{"compound": "La1 Rh4 Si4 Sm1", "space_group": "Cmmm, No. 65", "system": "+1% isotropic strain within the (010) plane", "method": "GGA-PBEsol", "calculated bandgap [eV]": 0.00}